formula & space group & case & functional & remark & result \\
\hline
β-tellurium(VI) oxide & - & Mn on the Te site (Mn$_\text{Te}$), dopant: Mn, 25% & r2SCAN+rVV10 & - & total spin magnetic moment of the cell 1 Bohr magnetons; largest on-site spin moment 2.042 Bohr magnetons \\
triclinic CuInBrI$_3$ & P1, #1 & Se on the I site (Se$_\text{I}$) (site 3 of 3), on 1 of 15 sublattice sites & r²SCAN & - & total spin magnetic moment of the cell 1 Bohr magnetons; largest on-site spin moment 0.312 Bohr magnetons \\
ScCu4In3O8 & P2/m & neutral In vacancy (site 2 of 3), 32-atom cell & r2SCAN+D3(BJ)-ATM & - & total spin magnetic moment of the cell 3 Bohr magnetons; largest on-site spin moment 0.273 Bohr magnetons \\
tetragonal LiCd$_2$GaS$_4$ & I$\bar{4}$2m, #121 & neutral Li monovacancy (V$_\text{Li}$), simulation box of 32 atoms & GGA-PBEsol & doubtful: the moment doesn't fit the electron count, so bands are partly filled on this k-mesh & total spin magnetic moment of the cell 0.849 Bohr magnetons; largest on-site spin moment 0.093 Bohr magnetons \\
cubic Rb$_2$NaCrCl$_6$ & Fm$\bar{3}$m, #225 & Ti on the Cr site (Ti$_\text{Cr}$), on 1 of 4 sublattice sites & GGA-PBEsol & - & total spin magnetic moment of the cell 10 Bohr magnetons; largest on-site spin moment 2.859 Bohr magnetons \\
orthorhombic Cu$_2$MnZrS$_4$ & Fmm2, #42 & Ga on the Mn site (Ga$_\text{Mn}$), on 1 of 4 sublattice sites & BEEF-vdW & doubtful: the moment doesn't fit the electron count, so bands are partly filled on this k-mesh & total spin magnetic moment of the cell 4.669 Bohr magnetons; largest on-site spin moment 4.024 Bohr magnetons \\
epsilon-indium(II) selenide & - & Cr on the In site (Cr$_\text{In}$) (site 1 of 2), dopant: Cr, 25% & vdW-DF-cx & doubtful: the moment doesn't fit the electron count, so bands are partly filled on this k-mesh & total spin magnetic moment of the cell 3.292 Bohr magnetons; largest on-site spin moment 3.232 Bohr magnetons \\
Mg2SiO4 & P-3m1 & Ni substituting for Mg (site 2 of 2), 1 in 12 & TM & - & total spin magnetic moment of the cell 2 Bohr magnetons; largest on-site spin moment 1.611 Bohr magnetons \\
tetragonal BaZrO$_3$ (barium zirconium oxide) & I4/mcm, #140 & Li on the Zr site (Li$_\text{Zr}$), on 1 of 6 sublattice sites & GGA-PBEsol & - & total spin magnetic moment of the cell 3 Bohr magnetons; largest on-site spin moment 0.390 Bohr magnetons \\
monoclinic MgMnF$_4$ & P2$_1$/c, #14 & O on the F site (O$_\text{F}$) (next to 1 Mg and 2 Mn), on 1 of 24 sublattice sites & DFT-LDA & - & total spin magnetic moment of the cell 1 Bohr magnetons; largest on-site spin moment 4.845 Bohr magnetons \\
triclinic BaCrP$_2$O$_7$ & P$\bar{1}$, #2 & Ga on the Cr site (Ga$_\text{Cr}$), on 1 of 4 sublattice sites & GGA-PBEsol & doubtful: the cell isn't fully relaxed & total spin magnetic moment of the cell 11 Bohr magnetons; largest on-site spin moment 3.220 Bohr magnetons \\
orthorhombic MgO (magnesium monoxide) & Ibam, #72 & P on the O site (P$_\text{O}$) (site 2 of 3), on 1 of 24 sublattice sites & revTPSS & - & total spin magnetic moment of the cell 1 Bohr magnetons; largest on-site spin moment 0.313 Bohr magnetons \\
monoclinic LiSr$_2$SiO$_4$F & P2$_1$/m, #11 & Pt on the Li site (Pt$_\text{Li}$), on 1 of 4 sublattice sites & MS0 & - & total spin magnetic moment of the cell 1 Bohr magnetons; largest on-site spin moment 0.632 Bohr magnetons \\
chalcopyrite silver gallium ditelluride & - & Co on the Ag site (Co$_\text{Ag}$), on 1 of 10 sublattice sites & BEEF-vdW & doubtful: the moment doesn't fit the electron count, so bands are partly filled on this k-mesh & total spin magnetic moment of the cell 2.248 Bohr magnetons; largest on-site spin moment 1.835 Bohr magnetons \\
NaBiZr2O6 & R3 & Pb substituting for Bi, 1 in 4 & LMBJ & - & total spin magnetic moment of the cell 1 Bohr magnetons; largest on-site spin moment 0.274 Bohr magnetons \\
Mg3Zn5O8 & Fmm2 & Au substituting for Mg (site 2 of 2), 1 in 6 & r2SCAN+D3(BJ) & - & total spin magnetic moment of the cell 1 Bohr magnetons; largest on-site spin moment 0.453 Bohr magnetons \\
GaAl5As2Sb4 & P3m1 & neutral As vacancy (site 2 of 2), 48-atom cell & HLE16 & doubtful & total spin magnetic moment of the cell 1.004 Bohr magnetons \\
rocksalt lead monoselenide & Fm$\bar{3}$m, #225 & Pd on the Pb site (Pd$_\text{Pb}$), on 1 of 16 sublattice sites & MS-PBEl & doubtful: the moment doesn't fit the electron count, so bands are partly filled on this k-mesh & total spin magnetic moment of the cell 1.249 Bohr magnetons; largest on-site spin moment 0.671 Bohr magnetons \\
La3NiAlS7 & P63 & Li substituting for Ni, 1 in 4 & GGA-PBEsol & not the ground state & total spin magnetic moment of the cell 5 Bohr magnetons; largest on-site spin moment 1.060 Bohr magnetons \\
Sn5Ge7Si4 & P3m1 & In substituting for Sn (next to 4 Ge), 1 in 15 & r²SCAN & doubtful & total spin magnetic moment of the cell 0.332 Bohr magnetons; largest on-site spin moment 0.024 Bohr magnetons \\
Fe2PtNi & I4/mmm & Zn substituting for Fe, 1 in 16 & GGA-PBEsol & doubtful & total spin magnetic moment of the cell 47.52 Bohr magnetons \\
ordered BiSbS$_{1.5}$Te$_{1.5}$ & - & Cd on the Bi site (Cd$_\text{Bi}$) in a sheet, on 1 of 4 sublattice sites & HSE & doubtful & total spin magnetic moment of the cell 1 Bohr magnetons \\
orthorhombic SiS2 & Ibam & Li substituting for Si, 1 in 12 & r2SCAN+D3(BJ) & - & total spin magnetic moment of the cell 1 Bohr magnetons; largest on-site spin moment 0.343 Bohr magnetons \\
rhombohedral NiO (nickelous oxide) & R$\bar{3}$m, #166 & Re on the Ni site (Re$_\text{Ni}$), on 1 of 14 sublattice sites & GGA-PBEsol & - & total spin magnetic moment of the cell 1.025 Bohr magnetons \\
geikielite (magnesium titanium trioxide) & R$\bar{3}$, #148 & W on the Ti site (W$_\text{Ti}$), on 1 of 8 sublattice sites & r²SCAN & - & total spin magnetic moment of the cell 2 Bohr magnetons \\
B-divanadium pentoxide & - & Pt on the vanadium site (Pt$_\text{V}$), dopant: Pt, 8.33% & HLE16 & - & total spin magnetic moment of the cell 1 Bohr magnetons; largest on-site spin moment 0.658 Bohr magnetons \\
tetragonal ordered PbSe$_{0.5}$Te$_{0.5}$ & I4$_1$/amd, #141 & neutral Se antisite on the Pb site (Se$_\text{Pb}$), simulation box of 32 atoms & r²SCAN & doubtful: the moment doesn't fit the electron count, so bands are partly filled on this k-mesh & total spin magnetic moment of the cell 1 Bohr magnetons; largest on-site spin moment 0.344 Bohr magnetons \\
chalcopyrite zinc tin antimonide & - & Ta on the Zn site (Ta$_\text{Zn}$), on 1 of 8 sublattice sites & HSEsol & doubtful & total spin magnetic moment of the cell 1 Bohr magnetons \\
triclinic CuN$_3$C$_3$H$_4$Cl & P$\bar{1}$, #2 & neutral Cu antisite on the C site (Cu$_\text{C}$) (site 1 of 3), simulation box of 24 atoms & rVV10 & - & total spin magnetic moment of the cell 1 Bohr magnetons; largest on-site spin moment 0.178 Bohr magnetons \\
In3GaSe2S2 & P3m1 & Sn substituting for In (site 4 of 6), 1 in 18 & DFT-LDA & doubtful & total spin magnetic moment of the cell 0.000 Bohr magnetons; largest on-site spin moment 0.000 Bohr magnetons \\
rhombohedral ordered Ba$_2$Si$_{0.5}$Ge$_{0.5}$ & R$\bar{3}$m, #166 & neutral Ba monovacancy (V$_\text{Ba}$) (next to 3 Ge and 1 Si), simulation box of 24 atoms & optB88-vdW & doubtful & total spin magnetic moment of the cell 0.495 Bohr magnetons; largest on-site spin moment 0.045 Bohr magnetons \\
CsPH & P1 & neutral H vacancy (3-fold site), 36-atom cell & GGA-PBEsol & - & total spin magnetic moment of the cell 1 Bohr magnetons; largest on-site spin moment 0.214 Bohr magnetons \\